Simulation summary

OsSr$_{2}$NaO$_{6}$ (P$\bar{1}$) by HSE06 => maximum absolute site-projected moment within Os spheres 0.43 μ_B
CoCeGe$_{2}$ (Cmcm) by r2SCAN => plasma energy ħω_p 1.70 eV, rms electron group velocity at E$_{F}$ 1.52 ×10⁵ m/s, ρλ 31.0 ×10⁻¹⁶ Ω m², plasma frequency along the direction where it is lowest 1.34 eV, largest principal plasma frequency 1.99 eV, resistivity scaling figure of merit ρλ for the best axis 23.8 ×10⁻¹⁶ Ω m²
ZrMn$_{2}$Sr$_{3}$O$_{9}$ (P$\bar{3}$m1) by r²SCAN+U => compression modulus 177 GPa
MnSO4 (C2/c) by r²SCAN+U => energy above the convex hull 85 meV/atom, mass density 3.13 g/cm³; vs observed: MnSO4 (α, Cmcm): density = 3.46 g/cm³ (X-ray density, from lattice constants)
PaCsOSe$_{2}$ (P2$_{1}$/m) by r²SCAN+rVV10 => effective mass of holes in the c direction 2.1 mₑ, hole effective mass along [010] 2.8 mₑ, effective hole mass m$_{h}$ along the reciprocal axis a* 28 mₑ
SnZnCuO$_{4}$ (Imma) by HSE06 => computed VBM–CBM gap 2.95 eV
vanadium dioxide (Cc) by r²SCAN+U => spontaneous magnetization 0.34 T
NbHfBa$_{2}$N$_{4}$ (P4mm) by r2SCAN => Fermi-level density of states 0.49 per eV per atom
Ag$_{2}$BaGeSe$_{2}$S$_{2}$ (C2) by r²SCAN+rVV10 => elastic constant C$_{46}$ -4.1 GPa
Tl2HgSnS4 (I-42m) by r²SCAN+rVV10 => energy above the convex hull 15 meV/atom, cohesive energy 3.09 eV per atom, mass density 6.98 g/cm³, formation energy with SOC -0.396 eV per atom; vs observed: density = 6.876 g/cm³ (tetragonal, calculated from X-ray cell)
UHg$_{3}$Br$_{6}$ (Pnnm) by r²SCAN+rVV10 => mean Bader effective charge Q$_{B}$ of Hg 0.25 e, mean Bader effective charge Q$_{B}$ of U 2.25 e, mean Bader effective charge Q$_{B}$ of Br -0.50 e
Sc4Ir2Cu (R-3m) by r2SCAN (remark: metallic, and in good metals electrons carry most of the heat) => electronic thermal conductivity from the Wiedemann–Franz law at room temperature 33 W/m-K, ratio of bulk to shear moduli (K/G) 2.82, longitudinal wave velocity 4.73 km s⁻¹, transverse wave speed c$_{T}$ 2.32 km s⁻¹, average elastic wave velocity v$_{m}$ 2.60 km s⁻¹, T$_{D}$ 292 K, glass limit of κ$_{lat}$ 0.74 W/m-K
PtFe$_{4}$Mo (F$\bar{4}$3m) by HSE06 => computed VBM–CBM gap 0.00 eV
Pd$_{4}$TiSr$_{2}$Sb$_{3}$ (P$\bar{4}$m2) by r2SCAN => spontaneous magnetization 0.064 T, spin polarization of the density of states at the Fermi level -11 %
Ir$_{6}$RuNi (P4/mmm) by r2SCAN => mean Bader effective charge Q$_{B}$ of Ni 0.39 e, mean Bader effective charge Q$_{B}$ of Ru 0.43 e, mean Bader effective charge Q$_{B}$ of Ir -0.14 e
PbCd$_{2}$Rb$_{4}$Ge (Amm2) by r²SCAN with spin–orbit coupling => r2SCAN E$_{g}$ w/ SOC 0.33 eV